Task: estimate the r²SCAN result for Sr₃WCr₂MnCu₂ (P3̄m1) (nonmagnetic calculation).
Answer: cell volume per atom 24.7 Å3/atom

Q: What does r²SCAN give for AlO(NO₃) (F4̄3m)?
A: The cell volume per atom is 13.8 Å3/atom.

Task: estimate the r2SCAN+rVV10 result for Mg₃O₂Se (Cmcm).
Answer: cell volume per atom 13.9 Å3/atom

Q: What does r2SCAN+rVV10 give for CuGaGeP₃ (P2)?
A: The cell volume per atom is 18.9 Å3/atom.

Q: What does r²SCAN give for ordered Sr₀.₃₇₅Ca₀.₆₂₅MnO₃ (Pmc2₁)?
A: The cell volume per atom is 10.5 Å3/atom.

Task: estimate the r2SCAN+U result for Co₂GaF₇ (P2₁2₁2).
Answer: cell volume per atom 11.4 Å3/atom

Q: What does r2SCAN+rVV10 give for V₂Te₃ (C2/m)?
A: The cell volume per atom is 24.4 Å3/atom.

Task: estimate the r²SCAN result for V₂AuGe (C2/c).
Answer: cell volume per atom 16.0 Å3/atom